DFT results

compound, space group, system, method, remark, result
Sc₄CuAg₃O₈, R3̄m, -, MACE-MPA-0 (machine-learned potential), -, elastic stiffness constant C44 11.00 GPa; maximum phonon frequency at Γ (simulation cell) 594.1 cm-1; ScCuO₂–ScAgO₂ mixing energy (R3̄m endmembers as reference) 17.54 meV/atom; ν_VRH 0.368
Hf₄Ir₃Cu, I4/mmm, "point defect Ag_Ir (8-fold site), 1 out of 12", PET-OMat-S (machine-learned potential), -, substitution energy E_sub 2.3 eV
Sn₃Ge₂SiN₈, R3m, "point defect v_N (q = 0) (site 4 of 4), calculated in a cell of 56 atoms", HISS, doubtful, total spin moment m_s of the cell 1 μB
TaNb₃C₂N₂, P6̄m2, -, DFT-r2SCAN, -, lattice constant a 3.032 Å; c-axis length 10.95 Å
VCr2Pt8, Immm, -, DFT-PBEsol, -, V/N 15 Å³/atom
LaIrAl, Pnma, "(010) facet, 4.2 Å thick layer", r2SCAN+SOC, doubtful: it includes the strain energy of another functional's geometry, specific surface energy 1.0 J/m^2
Ti₂Pt₂GaSb, I4̄2d, -, PET-OMat-S+D3(BJ) (machine-learned potential), -, elastic stiffness constant C44 69.56 GPa; ν_VRH 0.331; polycrystalline P-wave velocity 4.688 km s⁻¹; transverse sound velocity v_t of the polycrystalline aggregate 2.357 km s⁻¹; elastic Debye temperature θ_D 297.9 K
H₃CuZnO₃Cl, P2₁/m, "point defect Hᵢ (q = 0), calculated in a cell of 36 atoms", DFT-r2SCAN, -, total spin moment m_s of the cell 3 μB; maximum local spin moment 0.672 μB
Sr₈Mg₄In₁₂Al₁₅Cd, I4̄m2, -, BLYP, -, N(E) within ~0.4 eV of E_F 0.290 states/eV per atom
Ga₇As₃Sb₄, Cm, "point defect Si_Ga (site 5 of 7), 1 out of 21", DFT-r2SCAN, doubtful, substitution energy E_sub 1.3 eV
MgYAuAg, F4̄3m, "(110) facet, 4.9 Å thick layer", HSE12+SOC, -, N(E) within ~0.2 eV of E_F 0.611 states/eV per atom
ordered Sc₃In₀.₂₅Al₀.₇₅, P4/mmm, "point defect Cd_Al (site 2 of 2), 1 out of 6", PET-OMat-S (machine-learned potential), -, substitution energy E_sub 0.5 eV
Cd5Hg3Se4Te4, Pm, "As substituting for Te (site 1 of 4), 1 in 8", MS-B86bl, doubtful: it includes the strain energy of another functional's geometry, substitution energy E_sub 1.5 eV
Y₂InP, R3̄m, "(112̄0) facet, 7.7 Å thick layer", DFT-PBEsol, -, vacuum work function 3.1 eV
Ba₅Co₅O₁₄, P3̄m1, "point defect La_Ba (6-fold site), 1 out of 5", DFT-HSE06, doubtful, calculated largest spacing between adjacent energy levels near the Fermi level 1.573 eV
Cs₂Rb₂OAt₂, I4/mmm, "(100) facet, 8.5 Å thick layer", r2SCAN+D4, -, specific surface energy 0.2 J/m^2